Calculations on MoAu3Zn2 (space group P4/mmm) with DFT-PBEsol yield a B0 of 171 GPa.
Calculations on tetragonal Ca2RuZnO6 (space group I4/m) with DFT (r2SCAN) yield a crystal density of 4.997 g cm⁻³, a mean distance to the closest neighbouring atom of 2.021 Å, a unit-cell parameter a of 5.331 Å, a lattice parameter c of 8.011 Å and a ⟨dNN⟩ (Ca site, 12-fold coordination) of 2.742 Å.
Calculations on orthorhombic HfWSi (space group Pnma) with DFT (r2SCAN) yield a Debye temperature from elastic wave velocities of 390.2 K.
Calculations on MgCd2SSe2 (space group P3m1) with DFT (r2SCAN) yield a calculated direct band gap of 1.349 eV.
With vdW-DF2, we obtain for ZnCdO2 (space group P4/mmm) (+3.6% uniaxial strain along [001], other dimensions held) (remark: without LO-TO splitting) an ω_max(Γ) of 367 cm-1.
Calculations on PtAu (space group R-3m) with HISS yield a calculated VBM–CBM gap of 0.00 eV. When Au0.5Pt0.5 (alloy) is measured, the band gap is 0 eV (metallic, no gap).
With vdW-DF-cx, we obtain for LaZrCo2Pb2 (space group P-3m1) (remark: doubtful: it includes the strain energy of another functional's geometry) a ΔEf of -0.31 eV/atom.
Calculations on InGaZnO4 (space group R3m) (+1% biaxial strain in the (0001) plane) with PET-OMat-S (machine-learned potential) yield a mean phonon thermal conductivity κph at a temperature of 300 K of 13.27 W m⁻¹ K⁻¹, an in-plane (⊥ c) lattice thermal conductivity at 300 K of 15.46 W m⁻¹ K⁻¹, a c-axis phonon thermal conductivity κph at T = 300 K of 8.883 W m⁻¹ K⁻¹ and an isotopically pure lattice thermal conductivity κ_pure at 300 K, averaged over x, y and z of 13.50 W m⁻¹ K⁻¹.